Task: estimate the GGA-PBEsol result for Sn4SbP2 (space group R-3m, #166).
Answer: N(E) within ~0.2 eV of EF 0.370 states/eV per atom, arithmetic mean of the Voigt and Reuss shear moduli 28.15 GPa, Young's modulus E in the Hill approximation 72.49 GPa, C11 91.27 GPa, C12 36.51 GPa and C13 43.98 GPa

Task: estimate the GGA-PBEsol result for the (101) surface of CaV2Ga4 (space group I4/mmm) (8.1 Å film).
Answer: N(E) within ~0.2 eV of EF 0.720 states/eV per atom

Q: What does DFT-LDA give for a (100)-cut slab of InIr2Ca2 (~10 Å thick, indexed on the ordered crystal's axes, outermost Ca replaced by Ba)?
A: The N(E) within ~0.2 eV of EF is 0.538 states/eV per atom.

Task: estimate the HSE result for TaCrGe (space group P-62m).
Answer: N(E) within ~0.2 eV of EF 0.421 states/eV per atom